- the reaction CH3CH2OH* → CH3CHOH* + H* on Mo(110) precovered with 10.7 CO per nm², 1.12 nm² cell: r2SCAN+rVV10//rev-vdW-DF2 (remark: not checked against measurements; includes a transfer of charge that depends on the cell, and is probably overstated) ΔEr (each adsorbed species calculated separately) 0.10 eV